Calculated properties

| formula | space group | functional | m$_e$* [mₑ] |
|---|---|---|---|
| Tl3V2F7 | I4/mmm | r2SCAN+U | 0.70 |
| Cd$_3$SnCl$_8$ | R-3m, rhombohedral | r2SCAN+rVV10 | 0.47 |
| MnBO$_3$ | R-3, rhombohedral | r2SCAN+U | 2.60 |
| C$_9$H$_{15}$NO$_7$ | Cc, monoclinic | r2SCAN+rVV10 | 3.30 |
| Cs$_4$MnSbCl$_{12}$ | P4/mmm, tetragonal | r2SCAN+U+rVV10 | 1.60 |
| Al2Np2O5 | P4/mmm | r2SCAN meta-GGA | 7.10 |
| BaGaThN$_3$ | P2$_1$/m, monoclinic | r2SCAN meta-GGA | 0.36 |
| RbAg$_2$Pb$_2$F$_7$ | Immm, orthorhombic | r2SCAN meta-GGA | 0.52 |
| NaCaTaO$_4$ | Cmcm, orthorhombic | r2SCAN meta-GGA | 0.55 |
| RbSc$_5$S$_8$ | C2/m, monoclinic | r2SCAN meta-GGA | 1.40 |
| NaCuAl$_2$Se$_4$ | I-42m, tetragonal | r2SCAN meta-GGA | 0.22 |
| KAcPo$_2$ | R-3m, rhombohedral | r2SCAN+rVV10 | 0.47 |
| Li$_6$CaBr$_8$ | Fm-3m, cubic | r2SCAN meta-GGA | 0.37 |
| C$_{12}$H$_{12}$Dy$_2$N$_2$O$_{16}$ | P-1, triclinic | r2SCAN+rVV10 | 8.60 |
| RbPb2Nb3O10 | P4/mmm | r2SCAN meta-GGA | 0.47 |
| Na$_3$Cr$_2$MoO$_6$ | C2/m, monoclinic | r2SCAN+U | 2.40 |
| Sr4Mn3O10 | I4/mmm | r2SCAN+U | 0.41 |
| Fr$_2$Tl$_3$Cl$_5$ | C2/m, monoclinic | r2SCAN+rVV10 | 0.97 |
| KSr2TiCl8 | P2/m | r2SCAN+U+rVV10 | 18.00 |
| BaCaAuSb | F-43m, cubic | r2SCAN+rVV10 | 0.18 |
| KRaUO4 | I4mm | r2SCAN+U | 2.80 |
| Cs2CrI2Cl2 | Cmce | r2SCAN+U+rVV10 | 3.40 |
| CsNpBr6 | C2/c | r2SCAN+rVV10 | 3.90 |
| Bi2MnGaO6 | P1 | r2SCAN+U | 1.40 |